[DFT (LDA)] AbA BaB AcA CbC BcB polytype of 5-layer MoS2, stacking sequence read from the bottom up, capital letters denote anions (remark: not checked against measurements; the LDA lacks long-range dispersion): Eb per interface = 12.73 meV/Å^2